{"formula": "unpassivated MgO(100) surface", "case": "reaction MoO2Cl2 → MoO2Cl* + Cl* (dissociative adsorption), cell cross-section 1.41 nm² parallel to the surface", "xc": "HSE06-D3(BJ)//r2SCAN+rVV10", "remark": "not checked against measurements", "adsorption energy prior to reaction, negative for binding [eV]": -2.01}
{"formula": "C substituting for O in a TiN(001)/monoclinic HfO2(010)/TiN(001) stack", "case": "at interface 1, 2.2 Å away from the last atomic plane of the electrode, bonded to 3×Hf and 1×Ti, 9.4×10¹³ cm⁻²", "xc": "r²SCAN", "remark": "one site in one model; includes another atom's leaving its site", "Bader electrons gained by the electrode from the defect": -0.76, "closest-neighbor bond length of the C atom, to Ti [angstrom]": 2.03, "Bader charge of the C atom [e]": -1.81}
{"formula": "hcp-Ru STGB (11-21)[1-100] with Cl solute", "case": "area per solute atom of 0.84 nm²", "xc": "r²SCAN", "remark": "this method missed its lab check", "min E_seg vs. substitutional solute in bulk Ru (E_seg < 0: segregation favored) [eV]": -1.13}
{"formula": "amorphous HfO2", "case": "one Ar atom, at one cell's lowest site, centred 2.34 Å from the nearest atom of the undisturbed glass, closest contact Ar to O 2.57 Å", "xc": "r2SCAN+rVV10", "remark": "not checked against measurements; a learned potential made the glass; bonds of the glass change", "incorporation energy relative to the isolated gas species (negative if bound) [eV]": 1.58, "zero-point energy (ZPE) contribution to the energy of solution [eV]": 0.04}
{"formula": "InGaZnO4 in a low-density amorphous state at 5.53 g/cm³", "case": "O atom (bonded to 1 Ga and 2 Zn; to 1 In, 1 Ga and 2 Zn without the defect; 2.66 Å from the defect) at an O vacancy holding one H (charge +1; as H on metal; the missing O was bonded to 1 Ga and 2 Zn; nearest metals Ga at 1.7 Å, Zn at 2.0 Å, Ga at 3.0 Å, Zn at 3.1 Å and Ga at 3.7 Å)", "xc": "r²SCAN", "remark": "such values missed their lab check; a learned potential made the glass", "¹⁷O quadrupolar coupling constant C_Q [MHz]": 5.05, "quadrupole asymmetry parameter η": 0.31}
{"formula": "Hf_S point defect in suspended monolayer 2H-WS2", "xc": "HSE", "remark": "such values missed their lab check", "(1+/0) charge transition level above the VBM [eV]": 0.34, "donor ionization energy (1+/0) [eV]": 2.03, "charge-state transition energy E(+1/0) on the absolute vacuum scale [eV]": -5.78}
{"formula": "bromine substituting for a single nickel atom 4.4 Å beneath the nickel-terminated (100) surface of delta-Ni2Si", "case": "cell edges b₀ < a₀ < c₀", "xc": "r2SCAN+rVV10 on rescaled rev-vdW-DF2 geometries", "remark": "the same calculation in rev-vdW-DF2 missed its lab check on pure metals; the clean slab may be magnetic; metastable, as a structure with a displaced host atom lies over 1 eV lower", "energy to replace nickel with bromine, using ferromagnetic solid nickel and gas-phase HBr minus ½ H2 as reservoirs [eV]": 5.98}
{"formula": "Ga-doped In2O3 (Ia-3, 6.25% of In sites substituted, 1.9×10²¹ cm⁻³)", "case": "neutral dopant in a periodic supercell, site coordinated by 6 O, undoped r2SCAN lattice parameters, site symmetry -3, without SOC", "xc": "TASK on r2SCAN geometries", "remark": "not checked against measurements; another form is close in energy, and other methods may prefer it", "CB velocity ratio (doped/undoped, corrected for zone folding, at the EF expected for 1 e⁻ per dopant)": 0.99, "spectral weight retained by the unfolded CB at the energy that one electron per dopant would fill it to [%]": 99, "gallium admixture in the conduction band at the level reached if each dopant gave one electron [%]": 2.3, "host CB weight on the substitution site before doping (at EF for one electron per dopant) [%]": 3.4}
{"formula": "α-quartz SiO2", "sg": "P3_221", "case": "substitutional Se impurity at the O site, M_tot = 2 μ_B at q = +2, M_tot = 1 μ_B at q = +1, metastable state at q = +2", "xc": "r²SCAN", "remark": "such values missed their lab check", "reorganization energy in charge state +1, from the optimized geometry of charge state +2 [eV]": 1.71}
{"formula": "a-InGaZnO (In:Ga:Zn = 1:3:6)", "case": "Zn atom (bonded to 4 O and 1 H; to 4 O without the defect; 1.75 Å from the defect) at an O vacancy holding one H (charge -1; as H on metal; the missing O was bonded to 1 Ga and 3 Zn; nearest metals Zn at 1.4 Å, Zn at 1.4 Å, Zn at 1.6 Å, Zn at 3.4 Å and Zn at 3.4 Å)", "xc": "LAK on r2SCAN geometries", "remark": "such values missed their lab check; a learned potential made the glass; metals trap two of the electrons, and in HSE06 such forms are almost never as stable as charge +1", "⁶⁷Zn quadrupole coupling constant (C_Q) [MHz]": 9.0}
{"formula": "Cu2O(100) with a bridging OH density of 5.6 nm⁻², as a model of the native oxide on Cu", "case": "reaction O-H* + Ru(tmm)(CO)3 → O-Ru(CO)3(tmm·H)* (Ru(tmm)(CO)3 = tricarbonyl(trimethylenemethane)ruthenium) at a full inhibitor layer of butylphosphonic acid (bound by BuPO3H2 + OH* → PC4H10O3* + H2O; 5.6 per nm²), less one molecule per cell,, cell footprint 1.43 nm²", "xc": "r2SCAN+rVV10", "remark": "not checked against measurements; from a constrained structure, not a true saddle; the reference layer relaxed to a lower form", "apparent activation energy relative to the separated reactants [eV]": 4.40, "Ea from the adsorbed state [eV]": 5.03, "shift of the transition-state energy by the inhibitor, inhibited less uninhibited surface, each at its best site [eV]": 4.21}
{"formula": "isolated system of one neutral molybdenum atom and one neutral hafnium atom", "case": "zero of energy at infinitely separated atoms, lowest electronic state obtained", "xc": "scalar-relativistic Hartree-Fock", "remark": "not checked against measurements", "interaction energy at a separation of 0.8 Å [eV]": 598.9, "interaction energy at a separation of 0.9 Å [eV]": 357.4, "interaction energy at a separation of 1 Å [eV]": 216.0}
{"formula": "Mo(110) (clean surface)", "case": "C atom (bonded to 2 H, C and Ru; one of 2 alike) of intact adsorbed tricarbonyl(2,3-dimethylbutadiene)ruthenium, surface concentration Γ = 0.89 nm⁻²", "xc": "r2SCAN ΔSCF on r2SCAN+rVV10 geometries", "remark": "its lab check passed, but had no case like this; at best metastable, as a reacted form is lower", "binding energy of the C 1s photoemission line (zero at the Fermi level, calibrated using one measured line) [eV]": 283.68}
{"formula": "Ir", "sg": "Fm-3m", "case": "vacancy-assisted Li migration, Ir-site substitutional–vacancy pair, vacancy also on the Ir site", "xc": "PBEsol on r2SCAN geometries", "remark": "not checked against measurements", "Em (3D) [eV]": 2.48, "peak energy of the highest impurity–vacancy exchange step, measured from the most strongly bound impurity–vacancy pair [eV]": 0.72, "binding energy of the solute–vacancy pair (positive values mean binding) [eV]": -0.12}
{"formula": "gaseous AlH2(NMe2)", "xc": "PBE0-D3(BJ)", "dipole moment [D]": 0.97, "energy of the highest occupied molecular orbital [eV]": -6.48, "computed E_gap (HOMO-LUMO) [eV]": 5.61, "ZPE [kJ/mol]": 251.5, "S°(298 K) [J/(mol K)]": 313, "harmonic frequency of the mode with the highest IR intensity [cm^-1]": 1929}
{"formula": "β-Si3N4", "sg": "P63/m", "case": "Ag on Si's site, in its lowest form at each charge", "xc": "DD-r2SCAN", "remark": "the supercell may bias an open shell's anisotropy; not checked against measurements", "linear strain dependence of the formation energy under in-plane biaxial tension on (001), defect charge -2, Fermi level pinned at the valence band edge [meV/%]": -331, "minimum ∂E_form/∂ε over orientations, uniaxial tension along [100] with lateral relaxation, charge state -2, Fermi level at Ev [meV/%]": -160, "strain coefficient of the formation energy (tension positive) for uniaxial loading along [100] with free lateral relaxation, most positive over orientations, charge -2, Fermi level at EV [meV/%]": -11}